First-principles data

crystal  system  method  remark  segregation energy from a substitutional site in bulk Al (negative if bound) (most stable site) [eV]
Pb solute at the Σ5(210)[001] STGB in fcc Al  area per solute atom of 0.89 nm²  DFT (PBEsol)  the same calculation in r2SCAN missed its lab check  -1.02